First-principles data

When atomic O adsorbed on hydroxylated wurtzite ZnO(0001), with 5.6 bridging OH per nm² (coverage of 0.92 × 10¹⁴ cm⁻²) is calculated with r2SCAN+rVV10 (remark: the slab has an unscreened polarization field; a bond of the surface opens), the deformation energy of the surface is 1.46 eV, the interaction energy of the deformed adsorbate and surface is -3.83 eV, the nonlocal dispersion term of the adsorption energy is -0.07 eV, the zero-point energy change on adsorption is 0.08 eV and the highest harmonic wavenumber of the adsorbate is 887 cm-1.
When the exchange reaction Al(C2H5)3(g) + AlH3(g) → AlH(C2H5)2(g) + AlH2(C2H5)(g) is calculated with transition-state theory with Eckart tunneling on ωB97M-V//ωB97X-D3(BJ) (remark: not checked against measurements; in ωB97M-V at 300 °C it's limited by collisions, so only an upper bound; overstated, as the saddle lies below the reactants; the pair may be trapped as a complex), the log10 of the reaction probability per collision (100 °C, high-pressure limit) is 0.0, the log10 of the reaction probability per collision (200 °C, high-pressure limit) is 0.0, the log10 of the reaction probability per collision (300 °C, high-pressure limit) is -0.1 and the log10 of the reaction probability per collision (400 °C, high-pressure limit) is -0.4.
We ran r2SCAN-D4/SMD//B3LYP-D4 with no outer waters on the aqueous conversion of [Si(C7H4O3)(OH)3]⁻ (trigonal bipyramidal, singlet, ligand bound by 1 carboxyl O and 1 phenolic O) to [SiO(C7H4O3)(OH)]⁻ (tetrahedral, singlet, ligand bound by 1 carboxyl O and 1 phenolic O) (balanced by liquid water; ligand, in any protonation state: salicylate) (remark: not checked against measurements) and found that its standard Gibbs energy change at 25 °C is 25.8 kJ/mol.
We ran r²SCAN on an O atom (bonded to 4 Zn; 3.98 Å from the defect) at an O vacancy (charge +2; the missing O was bonded to 1 Ga and 3 Zn; nearest metals Zn at 2.3 Å, Zn at 2.4 Å, Ga at 2.7 Å, Zn at 2.7 Å and Zn at 3.2 Å) in amorphous oxide of Ga and Zn in the atomic ratio 1:5 (remark: such values missed their lab check; a learned potential made the glass; the sign means little, as η is near 1) and found that its quadrupole coupling C_Q of ¹⁷O is 1.53 MHz and its field-gradient asymmetry η is 0.98.
We ran r²SCAN on H on O's site in MgO (Fm-3m) and found that its Bader charge of the H atom (defect charge +1) is -0.88 e.
When glide on (111) with slip vector 1/2[1-10] in SiC (F-43m) (shuffle plane, n-type with a carrier density of 10×10²⁰ cm⁻³) is calculated with LDA on r2SCAN geometries (remark: not checked against measurements), the unstable stacking fault energy (also relaxed sideways) is 3433 mJ/m².
We ran r2SCAN+rVV10 on the reaction [C4H9S]* + MoO2Cl2 → Cl* + [C4H9S]MoO2Cl at a full inhibitor layer of butanethiol (bound by BuSH + OH* → C4H9S* + H2O; 5.2 per nm²), less one molecule per cell, on non-crystalline InGaZnO4 with 6.9 surface OH groups per square nanometer (in-plane cell area 1.16 nm²) (remark: an unconfirmed saddle; one patch of a glass that a learned potential made; the slab has a lower form) and found that its Bader charge of the reacting In atom at the transition state is 1.86 e, its Bader charge of the reacting S atom at the transition state is -0.46 e, its Bader charge of the reacting Mo atom at the transition state is 2.41 e and its Bader charge of the reacting Cl atom at the transition state is -0.62 e.
We ran r2SCAN on r2SCAN+rVV10 geometries on a surface O atom (bonded to 4 La; 1.1 Å below the adsorbate-free surface's top heavy atom) beside reacted acetic acid (split into C2H3O2 (on La) and H (on O)) on clean hexagonal La2O3(0001) (coverage 0.83 × 10¹⁴ cm⁻²) (remark: other products may be lower) and found that its Bader charge of O (ground state) is -1.34 e.
We ran transition-state theory on optB88-vdW//r2SCAN+rVV10 on the reaction SiMe3(NMe2) → C5H14NSi* + H* (by C-H scission; SiMe3(NMe2) = (dimethylamino)trimethylsilane) on bare NiSi(010), in the setting Pnma, whose b is the shortest axis (1.13 nm² cell, gas at 10 Pa) (remark: r2SCAN+rVV10 missed its lab check on sticking probabilities; assumes that the H is carried off; the slab has a lower form; with estimated vibrations) and found that its log10 of the net rate per site in s⁻¹, ignoring competing reactions (150 °C) is -0.6, its log10 of the net rate per site in s⁻¹, ignoring competing reactions (250 °C) is -0.8, its log10 of the net rate per site in s⁻¹, ignoring competing reactions (350 °C) is -1.1 and its log10 of the net rate per site in s⁻¹, ignoring competing reactions (450 °C) is -1.3.
When the Rh–Sb pair (neutral atoms, isolated) (lowest state found, referenced to the free atoms) is calculated with scalar-relativistic PBE0 (remark: not checked against measurements), the interaction energy (1.4 Å apart) is 43.79 eV, the interaction energy (1.5 Å apart) is 27.00 eV, the interaction energy (1.6 Å apart) is 15.89 eV, the interaction energy (1.8 Å apart) is 4.224 eV, the interaction energy (2 Å apart) is -0.241 eV and the interaction energy (2.2 Å apart) is -1.561 eV.
When an additional ruthenium atom in the amorphous TiSi matrix (initial guess: largest voids, structure relaxed, mean across sites) is calculated with RPBE on r2SCAN geometries (remark: not checked against measurements; a learned potential made the glass), the solution energy (against bulk Ru) is -1.03 eV.
We ran LC-ωPBE-D3(BJ)/SMD//B3LYP-D4 on the aqueous oxidation of the Si-Si bond of SiH(OH)-SiH2 in the ring SiH(OH)(SiH2)3 (a cluster model of amorphous silicon) by peracetic acid (1 M etchant, +3 explicit H2O, multi-step oxidation) (remark: this method missed its lab check; in ωB97M-V/SMD it lies below a neighboring minimum, so is no barrier from that side) and found that its Gibbs energy of the first transition state relative to the separated reactants (Si-O forms and H transfer, 25 °C) is 64.9 kJ/mol.
We ran r2SCAN+rVV10 on the etch step (*Si)3SiBr + H2O(g) → (*Si)2SiBr(OH) + *SiH (H2O breaking the Si-Si back bond) on Si(111), with one Br on each top Si atom (1.15 nm² cell) (remark: its k-points omit Γ, so the gap may be too wide) and found that its calculated gap of the thin slab with its surface states (before the step) is 1.28 eV, its calculated gap of the thin slab with its surface states (at the transition state) is 0.95 eV and its calculated gap of the thin slab with its surface states (with the products adsorbed) is 1.41 eV.
When F on S's site in 2H-MoS2 (P63/mmc) is calculated with HSE (remark: a charge may not be stable; this method missed its lab check), the transition level above valence band (0/-1) is 1.37 eV and the transition level below conduction band (0/-1) is 0.08 eV.
We ran PBE0-D3(BJ)//ωB97X-D3(BJ) on gaseous TaEtCl⁺ (triplet, rearranged, cation of: chloro(ethyl)tantalum) (remark: the singlet is spin-contaminated, so the true gap is probably about twice this) and found that its electronic energy of the singlet relative to the triplet is 0.17 eV.
We ran PBE0-D3(BJ) on gaseous BCl2(OSiMe3) and found that its dipole moment is 2.93 D, its HOMO energy is -8.58 eV, its calculated HOMO-LUMO gap is 8.21 eV, its zero-point energy is 322.2 kJ/mol, its standard entropy at 298 K is 450 J/(mol K) and its harmonic wavenumber of the strongest infrared band is 1429 cm-1.
We ran PBE0-D3(BJ)//ωB97X-D3(BJ) on the gas-phase ion-pair formation e⁻ + TaF5(AsH3) → TaF5⁻ + AsH3⁺ + e⁻ (remark: not checked against measurements) and found that its thermochemical threshold energy at 0 K is 9.03 eV.
We ran ωB97M-V//ωB97X-D3(BJ) on the gas-phase dissociation RhF(CO)2⁻ → Rh(CO)2 + F⁻ (remark: not checked against measurements) and found that its dissociation energy at 0 K is 2.92 eV.
We ran LDA on r2SCAN geometries on the intrinsic stacking fault (ISF) on (111) in CdTe (F-43m) (ε∥ = −2% (biaxial, in-plane, tension positive)) (remark: not checked against measurements) and found that its fault energy is 10.4 mJ/m².
We ran DFT-LDA on t-ZrO2:Ca (P42/nmc) with 3.12% Ca on the cation sublattice and 1.56% charge-compensating V_O on the O sublattice (lattice-matched to the polar phase's (001) plane under -1% biaxial strain, own minimum-energy orientation, cation disorder from a single Zr31CaO63 SQS) (remark: not checked against measurements) and found that its calculated band gap (counting any defect levels) is 3.89 eV.
When the B–Sn pair (neutral atoms, isolated) (lowest-energy electronic solution found, head-on encounter, energy as ECM) is calculated with scalar-relativistic r2SCAN (remark: not checked against measurements), the distance of closest approach (at 1 eV) is 1.618 Å, the distance of closest approach (at 3 eV) is 1.526 Å, the distance of closest approach (at 10 eV) is 1.342 Å, the distance of closest approach (at 30 eV) is 1.104 Å, the distance of closest approach (at 100 eV) is 0.828 Å and the distance of closest approach (at 300 eV) is 0.612 Å.
When GaN, layered hexagonal, buckling suppressed by constraint, cation-site dopants Zn (4.17%) and Ti (4.17%) (fully relaxed, single Ga44Zn2Ti2N48 SQS) is calculated with HSE06 on r2SCAN+rVV10 geometries (remark: this method missed its lab check), the calculated band gap (counting any defect levels) is 2.78 eV.
When gaseous OCHCHCO is calculated with PBE0-D3(BJ), the shortest C-O distance is 1.150 Å, the longest C-O distance is 1.21 Å, the shortest C-C distance is 1.320 Å, the longest C-C distance is 1.46 Å, the shortest C-H distance is 1.080 Å and the longest C-H distance is 1.11 Å.
We ran r²SCAN on ruthenium-site gold (Au_Ru) in B2 RuAl (remark: not checked against measurements) and found that its isotropic principal value of the elastic dipole (positive if it expands the crystal) is 4.5 eV.
When the gas-phase dissociative ionization e⁻ + Ti(CF3)(OMe)3 → Ti(CF3)(OMe)2 + OCH3⁺ (rearranged) + 2 e⁻ is calculated with ωB97M-V//ωB97X-D3(BJ) (remark: not checked against measurements), the thermochemical threshold energy at 0 K is 11.13 eV.
When gaseous Bi(OMe)3 (name: trimethoxobismuth) is calculated with ωB97M-V//ωB97X-D3(BJ), the Bi 6p share of the extra electron's orbital in the relaxed anion is 78 %, the O 2p share of the extra electron's orbital in the relaxed anion is 18 % and the root-mean-square radius of the extra electron's orbital in the relaxed anion is 2.0 Å.
We ran transition-state theory on HSE06-D3(BJ)//r2SCAN+rVV10 on the reaction O-H* + RuO4 → O-RuO3(OH)* on α-cristobalite SiO2(101) with 4.9 single silanols per nm² (1.63 nm² cell, gas at 10 Pa) (remark: r2SCAN+rVV10 missed its lab check on sticking probabilities) and found that its Arrhenius activation energy of the reaction from the adsorbed state (250 °C) is 1.32 eV, its log10 of the rate constant of the reaction from the adsorbed state in s⁻¹ (250 °C) is -0.9 and its log10 of the forward rate per site in s⁻¹, ignoring the reverse reaction (250 °C) is -8.4.
We ran HSE on a missing calcium atom (v_Ca) in CaF2 (Fm-3m) (ground-state configuration in each charge state) (remark: not checked against measurements) and found that its relaxation volume (charge -1, Fermi level at the valence band top) is 11.7 Å³ and its relaxation volume (charge -1, Fermi level at the conduction band bottom) is -0.5 Å³.
We ran harmonic transition-state theory on optB88-vdW//rev-vdW-DF2 on the loss of one O atom from adsorbed CHCO to the Mo(321) surface, leaving CHC* and O* (remark: the same calculation in rev-vdW-DF2 missed its lab check on barriers) and found that its log10 of the forward rate constant in s⁻¹ (200 °C) is 9.8, its log10 of the forward rate constant in s⁻¹ (300 °C) is 10.4, its log10 of the forward rate constant in s⁻¹ (400 °C) is 10.9 and its log10 of the backward rate constant in s⁻¹ (300 °C, per site at unit coverages) is -4.6.
We ran r2SCAN+rVV10 on a short-circuited CoSi2(111)/Al0.75Y0.25N(0001)/CoSi2(111) capacitor with a wurtzite film and Si-terminated electrodes (8 cation planes thick, ordered alloy with zigzag chains of the rarer cation, fluorite-type CoSi2 strained to fit the film, abrupt single-domain model) (remark: this method missed its lab check; an electrode reconstructed; includes any change in the interface's bonding) and found that its change in the electron barrier on polarization switching (pointing away from the electrode minus toward it) is -0.58 eV, its change in the electron barrier on polarization switching (pointing away from the electrode minus toward it, scaled to a thick film) is -0.56 eV and its effective screening length is -0.022 Å.
We ran LAK on ScIr3B (Pm-3m) (after r2SCAN structural relaxation) and found that its ballistic conductance per area (across the (001) plane) is 0.544 ×10¹⁵ S/m², its ballistic conductance per area (across the (110) plane) is 0.511 ×10¹⁵ S/m² and its ballistic conductance per area (across the (111) plane) is 0.526 ×10¹⁵ S/m².
We ran HSE06 ΔSCF on r2SCAN+rVV10 geometries on a C atom (bonded to 3 H and Al; C-Al 1.98 Å) of intact adsorbed AlMe2Cl on hydroxylated monoclinic HfO2(-111), with 2.3 terminal OH and 2.3 bridging OH per nm² (coverage 0.76 per nm²) (remark: its lab check passed, but had no case like this) and found that its core-level C 1s binding energy (from the vacuum level of the adsorbate-free surface, calibrated to one measured line) is 288.38 eV.